Within r2SCAN+rVV10, the reaction CH3* + H* → CH4(g) (recombinative desorption) at two bonded surface atoms (Ga-CH3 and As-H) on otherwise bare Al0.5Ga0.5As(110) (surface supercell of 1.36 nm²) (remark: one random arrangement of the alloy) is found to have a Bader atomic charge Q(As) of the reacting atom in the transition-state structure of -0.57 e, a Bader atomic charge Q(Ga) of the reacting atom in the transition-state structure of 0.87 e, a Bader atomic charge Q(H) of the reacting atom in the transition-state structure of 0.00 e and a Bader atomic charge Q(C) of the reacting atom in the transition-state structure of -0.39 e.
Within r2SCAN+rVV10, the etch step (*AsF)(*F)GaF2 → the surface without it + GaF3(g) (GaF3 leaving; once the site has reacted with 3 F2) on clean GaAs(110) surface (cell area 1.35 nm²) (remark: the saddle covers only part of the step) is found to have a qTS(As) of the reacting atom (Bader) of 0.13 e and a qTS(F) of the reacting atom (Bader) of -0.76 e.